Simulation summary

At the PBEsol level, Fe4CoNi15 [P4/mmm] (-3% uniaxial strain along [110], other dimensions held) shows a net magnetization of 1.12 μ_B/atom. According to PET-OMat-S (machine-learned potential), orthorhombic Hf2TaMoGe2 [Pmc21, #26] has an enthalpy of formation of -0.58 eV per atom. According to PET-OMat-S (machine-learned potential), orthorhombic ordered In0.8Ga0.2P0.6As0.4 [Imm2, #44] has an arithmetic mean of the Voigt and Reuss shear moduli of 30.89 GPa, an isotropic Young's modulus in the Voigt–Reuss–Hill (VRH) scheme of 78.29 GPa, an isotropic Poisson ratio (VRH) of 0.267, a Vickers hardness predicted by an empirical model of 4.665 GPa, a longitudinal acoustic velocity (polycrystalline average) of 4.472 km s⁻¹ and an isotropic aggregate V_S of 2.521 km s⁻¹. According to r²SCAN+D3(BJ), trigonal AlSnTe3 [P-31m, #162] (constrained to the AlGeTe3 lattice) has an orientationally averaged effective hole mass (harmonic average) of 0.461 m0. At the HISS level, tetragonal Co4Pt5Cu [P4/mmm, #123] shows a computed band gap of 0.00 eV. According to HSE06, orthorhombic Cd3Be2Se4Te [Imm2, #44] has a computed direct band gap of 1.598 eV and an orientationally averaged effective hole mass (harmonic average) of 0.526 m0. At the PET-OMat-S (machine-learned potential) level, Fe2ZnGa [I4/mmm] shows a bulk modulus B of 115 GPa. At the Stillinger-Weber (force field) level, monoclinic Cd3Zn3SSe5 [Cm, #8] shows a bulk modulus B of 62 GPa. At the r²SCAN+D3(BJ) level, hexagonal ordered TaW0.5Mo0.5Se4 [P-6m2, #187] (ε_[11-20] = -1.6%, uniaxial) shows a DOS near E_F (about ±0.4 eV) of 0.346 states/eV per atom, a strain-induced change in total energy of 2.998 meV atom⁻¹ and an axial stress under uniaxial loading (tensile positive) of -2.797 GPa. At the LDA level, tetragonal Na2SnH5F [I4mm, #107] shows an enthalpy of formation of -0.47 eV per atom. According to MACE-MPA-0 (machine-learned potential), Pb2SeS [P4/mmm] (-1.5% biaxial strain in the (001) plane) has a strain-induced change in total energy of 4.968 meV atom⁻¹ and an average of the two in-plane principal stresses (tension taken as positive) of -1.919 GPa. At the MACE-MPA-0 (machine-learned potential) level, Mo7Ru [Im-3m] (on the lattice of V7Ru) shows a bulk modulus B of 502 GPa. According to PBEsol, tetragonal Ni5PdIn2 [I4/mmm, #139] has an enthalpy of formation of -0.10 eV per atom. At the r2SCAN level, tetragonal La2TiZnAs2O2 [P-4m2, #115] shows a crystal density of 6.174 g cm⁻³, an average nearest-neighbor distance of 2.469 angstrom, a unit-cell parameter a of 4.084 angstrom, a lattice parameter c of 9.238 angstrom and an average distance from the As site to its 4 nearest neighbors of 2.562 angstrom. At the MACE-MPA-0 (machine-learned potential) level, cubic Cs2NaCoC6N6 [Fm-3m, #225] shows a volume per atom of 20.8 Å^3/atom. According to PBEsol, tetragonal SrGeS2 [P4/mmm, #123] has a volume per atom of 23.3 Å^3/atom. According to r2SCAN, cubic RhGa [P213, #198] has a unit-cell parameter a of 4.825 angstrom, a crystal density of 10.21 g cm⁻³, an average nearest-neighbor distance of 2.519 angstrom, a shortest Ga–neighbor distance in the first coordination shell of 2.519 angstrom and a longest Ga–neighbour distance in the first coordination sphere of 2.988 angstrom. According to r²SCAN-L, trigonal Mg3Pd4Ga2 [P-3m1, #164] has a DOS near E_F (about ±0.2 eV) of 0.365 states/eV per atom. According to SCAN0, monoclinic ordered Ga0.125Al0.875P0.25As0.75 [Pm, #6] has a computed direct band gap of 2.979 eV. At the PBEsol level, rhombohedral Ta7Fe6 [R-3m, #166] shows a net magnetization of 0.51 μ_B/atom. According to r2SCAN, rhombohedral Ir2Cu5 [R-3m, #166] has a DOS near E_F (about ±0.2 eV) of 0.528 states/eV per atom. At the SevenNet-l3i5 (machine-learned potential) level, InGeO3 [P-31m] shows a volume per atom of 15.2 Å^3/atom. At the PBEsol+DMFT level, hexagonal Nb2CrFe3 [P63/mmc, #194] shows a computed band gap of 0.00 eV. At the HSE06 level, MgMoF6 [P-31c] shows an enthalpy of formation of -3.02 eV per atom.